Simulation summary

With HSE, we obtain for the C-for-Si substitution in the near-interface region of SiO2 on polar-oriented 4H-SiC (SiO2 on carbon-face (000-1) 4H-SiC, site in the SiC 1.4 Å away from interface 2, with 4 nearest-neighbour C) (remark: one site in one model) a spin-only total magnetic moment of the supercell, charge state -2 of 0.00 μB, a nearest-neighbor distance of the C atom, to C, charge state -2 of 1.642 angstrom and an IAO charge on the carbon atom (q = -2) of 0.10 e.
With HSE, we obtain for an O vacancy with added NH near the interface of amorphous Al2O3 on amorphous InGaZnO4 (0.4 Å into the amorphous Al2O3 from interface 2) (remark: one site in one model; the passivant doesn't stay bonded at the defect) a spin-only total magnetic moment of the supercell, charge state +4 of 2 μB and a peak single-atom spin from Hirshfeld population analysis, on N, in the +4 charge state of 1.04 μB.
Calculations on an O dangling bond (backed by one Si) with Cl in place of the O near the interface of SiO2 on Si(001) (depth in a-SiO2 = 4.0 Å, relative to interface 1) with HSE (remark: one site in one model) yield a spin-only total magnetic moment of the supercell, charge state 0 of 0.00 μB, a d(Cl–Si), shortest bond of the Cl atom, q = 0 of 2.017 angstrom and an IAO charge on the chlorine atom (q = 0) of -0.29 e.
Calculations on a single oxygen vacancy with an added NH unit near the amorphous HfO2/amorphous In2O3 heterointerface (depth in a-In2O3 = 6.5 Å, relative to interface 1) with HSE (remark: one site in one model) yield a spin-only total magnetic moment of the supercell, charge state 0 of 0.00 μB.
Calculations on an O vacancy with added N near the interface of amorphous Al2O3 on bixbyite In2O3(001) (2.4 Å into the bixbyite In2O3 from interface 1) with HSE (remark: one site in one model) yield a spin-only total magnetic moment of the supercell, charge state 0 of 1 μB, a d(N–In), shortest bond of the N atom, q = 0 of 2.123 angstrom, an IAO charge on the nitrogen atom (q = 0) of -0.69 e and a peak single-atom spin from Hirshfeld population analysis, on N, in the 0 charge state of 0.74 μB.
With HSE, we obtain for V_O–2H complex near the interface of a-SiO2 on a-InGaZnO4 (depth in a-InGaZnO4 = 1.3 Å, relative to interface 1) (remark: one site in one model; the passivant doesn't stay bonded at the defect) a spin-only total magnetic moment of the supercell, charge state +4 of 0.00 μB.
Calculations on scandium ad-atom on a single freestanding sheet of 2H-phase WSe2 with HSE (remark: the same atoms are lower as another defect; such sites, shapes and spins missed their lab check) yield a M_tot (spin only, q = +2) of 1 μB, a d_NN(Sc–Se), q = +2 of 2.61 angstrom, a perpendicular height of the Sc atom above the sheet's outermost atomic plane for q = +2 of 1.74 angstrom, a Bader charge of Sc for the defect in charge state +2 of 1.47 e, a M_tot (spin only, q = +1) of 2 μB and a d_NN(Sc–Se), q = +1 of 2.65 angstrom.
With HSE, we obtain for missing O atom near the interface of amorphous HfO2 with amorphous InGaZn4O7 (5.1 Å from interface 2 in a-InGaZn4O7, coordinated by 2 Ga and 2 Zn) (remark: one site in one model) a spin-only total magnetic moment of the supercell, charge state 0 of 0.00 μB and a shortest Ga-Zn distance across the vacancy in charge state 0 of 2.70 angstrom.
With HSE, we obtain for a Ga dangling bond (backed by three N) with added F near the interface of SiO2 on the polar faces of GaN (0.6 Å into the GaN from interface 1, the Ga face, (0001), of GaN against SiO2) (remark: one site in one model) a spin-only total magnetic moment of the supercell, charge state 0 of 0.00 μB, a d(F–Ga), shortest bond of the F atom, q = 0 of 1.779 angstrom and an IAO charge on the fluorine atom (q = 0) of -0.54 e.
With HSE, we obtain for fluorine ad-atom on a single freestanding sheet of 2H-phase WS2 (remark: such sites, shapes and spins missed their lab check) a M_tot (spin only, q = +1) of 0.0 μB, a d_NN(F–S), q = +1 of 1.58 angstrom, a perpendicular height of the F atom above the sheet's outermost atomic plane for q = +1 of 1.40 angstrom, a Bader charge of F for the defect in charge state +1 of -0.67 e, a M_tot (spin only, q = 0) of 1 μB and a d_NN(F–S), q = 0 of 1.86 angstrom.